crystal; symmetry; system; theory; remark; result
thortveitite-type Cu2As2O7; -; -; r2SCAN+U with independent particles and r2SCAN+U's gap, where absorption reaches 1 per μm; by direct transitions alone, 0.13 eV above the indirect gap; photon energy at which absorption reaches 1 per μm 2.58 eV
cupromolybdite (Cu3Mo2O9); -; gap: HSE06, wavelength: 248, thickness: 500; r2SCAN+U with independent particles and HSE06's gap, where absorption reaches 1 per μm; by direct transitions alone, 0.08 eV above the indirect gap; photon energy at which absorption reaches 1 per μm 3.59 eV
BaCaSi; Pnma; -; an independent-particle absorption spectrum (r2SCAN, shifted to HSE06's gap); -; "photon energy at which absorption reaches 1 per μm 0.61 eV; long-wave birefringence by independent particles 0.142; spread of the onset of absorption between polarisations 0.44 eV; long-wave refractive index by independent particles 3.75; electronic permittivity by independent particles 14.04; limiting solar efficiency of a film 50 nm thick 11.4 %"
melilite-type Ba2MgGe2O7; -; gap: HSE06, wavelength: 589, thickness: 500; r2SCAN with independent particles and HSE06's gap, where absorption reaches 1 per μm; by direct transitions alone, 0.19 eV above the indirect gap; photon energy at which absorption reaches 1 per μm 5.72 eV
InSe2; C2/m; -; r2SCAN with independent particles and HSE06's gap, where absorption reaches 1 per μm; by direct transitions alone, 0.82 eV above the indirect gap; photon energy at which absorption reaches 1 per μm 1.68 eV
tetradymite-type Sb2Te2Se; R-3m; -; r2SCAN+D4 with independent particles and HSE06's gap, where absorption reaches 1 per μm; 0.36 eV above the gap; photon energy at which absorption reaches 1 per μm 0.75 eV
Mg2TeSe; P-4m2; -; r2SCAN+rVV10 with independent particles and HSE06's gap, where absorption reaches 1 per μm; -; photon energy at which absorption reaches 1 per μm 3.04 eV
CuMg2V2O8; P21/c; -; r2SCAN+U with independent particles and r2SCAN+U's gap, where absorption reaches 1 per μm; by direct transitions alone, 0.33 eV above the indirect gap; photon energy at which absorption reaches 1 per μm 2.46 eV
GaTiTaO6; P42nm; -; r2SCAN with independent particles and HSE06's gap, where absorption reaches 1 per μm; 0.84 eV above the gap; photon energy at which absorption reaches 1 per μm 4.40 eV
In2Te5; C2/m; gap: own, wavelength: 589, thickness: 500; r2SCAN+rVV10 with independent particles and r2SCAN+rVV10's gap, where absorption reaches 1 per μm; by direct transitions alone, 0.51 eV above the indirect gap; photon energy at which absorption reaches 1 per μm 1.33 eV
BiCuP2Se6; R-3; gap: HSE06, wavelength: 589, thickness: 500; r2SCAN+rVV10 with independent particles and HSE06's gap, where absorption reaches 1 per μm; by direct transitions alone, 0.29 eV above the indirect gap; photon energy at which absorption reaches 1 per μm 2.23 eV
ScMoO4; P-1; -; r2SCAN with independent particles and HSE06's gap, where absorption reaches 1 per μm; -; photon energy at which absorption reaches 1 per μm 1.92 eV
Ta2O5; Pmmn; -; r2SCAN with independent particles and HSE06's gap, where absorption reaches 1 per μm; by direct transitions alone, 0.93 eV above the indirect gap; photon energy at which absorption reaches 1 per μm 4.78 eV
Ba2ZnSb2; Ibam; -; an independent-particle absorption spectrum (r2SCAN+rVV10, shifted to G0W0's gap); by direct transitions alone, 0.29 eV above the indirect gap; photon energy at which absorption reaches 1 per μm 1.26 eV
cristobalite-type BPO4; -; gap: HSE06, wavelength: 589, thickness: 500; r2SCAN with independent particles and HSE06's gap, where absorption reaches 1 per μm; by direct transitions alone, 0.98 eV above the indirect gap; photon energy at which absorption reaches 1 per μm 10.59 eV
Ba2Fe2As4O11; I4/mcm; gap: HSE06, wavelength: 589, thickness: 500; r2SCAN+U with independent particles and HSE06's gap, where absorption reaches 1 per μm; -; photon energy at which absorption reaches 1 per μm 3.84 eV
Cu2BeGeTe4; I-4; -; r2SCAN with independent particles and HSE06's gap, where absorption reaches 1 per μm; by direct transitions alone, 0.40 eV above the indirect gap; photon energy at which absorption reaches 1 per μm 1.19 eV
orthorhombic Ba2SiO4; -; gap: HSE06, wavelength: 589, thickness: 500; r2SCAN with independent particles and HSE06's gap, where absorption reaches 1 per μm; -; photon energy at which absorption reaches 1 per μm 6.71 eV
AgPS; Pnma; -; r2SCAN with independent particles and HSE06's gap, where absorption reaches 1 per μm; by direct transitions alone, 0.29 eV above the indirect gap; photon energy at which absorption reaches 1 per μm 1.15 eV
chalcopyrite CuAlTe2; -; -; r2SCAN+rVV10 with independent particles and HSE06's gap, where absorption reaches 1 per μm; -; photon energy at which absorption reaches 1 per μm 2.36 eV
LiSrAs; Pnma; -; an independent-particle absorption spectrum (r2SCAN, shifted to HSE06's gap); 0.51 eV above the gap; photon energy at which absorption reaches 1 per μm 2.19 eV
BiMg2O2(AsO4); Cmcm; -; r2SCAN with independent particles and HSE06's gap, where absorption reaches 1 per μm; -; photon energy at which absorption reaches 1 per μm 5.00 eV
Fe17O18; P-1; -; r2SCAN+U with independent particles and r2SCAN+U's gap, where absorption reaches 1 per μm; -; photon energy at which absorption reaches 1 per μm 1.43 eV
Ba2Cr2Ti4O13; C2/m; -; r2SCAN+U with independent particles and r2SCAN+U's gap, where absorption reaches 1 per μm; 0.34 eV above the gap; photon energy at which absorption reaches 1 per μm 2.79 eV
Mo2Te3Se; P3m1; -; r2SCAN with independent particles and HSE06's gap, where absorption reaches 1 per μm; by direct transitions alone, 0.55 eV above the indirect gap; photon energy at which absorption reaches 1 per μm 1.56 eV
TiSnO4; Cmmm; gap: HSE06, wavelength: 589, thickness: 500; r2SCAN with independent particles and HSE06's gap, where absorption reaches 1 per μm; 0.71 eV above the gap; photon energy at which absorption reaches 1 per μm 4.17 eV
YAlGeO5; Pbam; -; r2SCAN with independent particles and HSE06's gap, where absorption reaches 1 per μm; -; photon energy at which absorption reaches 1 per μm 5.99 eV
Gd2TiO5; Pnma; -; r2SCAN+U with independent particles and r2SCAN+U's gap, where absorption reaches 1 per μm; by direct transitions alone, 0.18 eV above the indirect gap; photon energy at which absorption reaches 1 per μm 4.11 eV
γ-MgH2; Pbcn; -; r2SCAN with independent particles and HSE06's gap, where absorption reaches 1 per μm; by direct transitions alone, 0.75 eV above the indirect gap; photon energy at which absorption reaches 1 per μm 5.47 eV
LiMnTiO4; Imma; gap: HSE06, wavelength: 589, thickness: 50; r2SCAN+U with independent particles and HSE06's gap, where absorption reaches 1 per μm; by direct transitions alone, 0.11 eV above the indirect gap; photon energy at which absorption reaches 1 per μm 2.73 eV
Ba4Zr3TiO12; P4/mmm; -; r2SCAN with independent particles and HSE06's gap, where absorption reaches 1 per μm; by direct transitions alone, 0.19 eV above the indirect gap; photon energy at which absorption reaches 1 per μm 3.57 eV
HfH2Te; R3m; gap: HSE06, wavelength: 1550, thickness: 500; r2SCAN+rVV10 with independent particles and HSE06's gap, where absorption reaches 1 per μm; by direct transitions alone, 0.53 eV above the indirect gap; photon energy at which absorption reaches 1 per μm 1.31 eV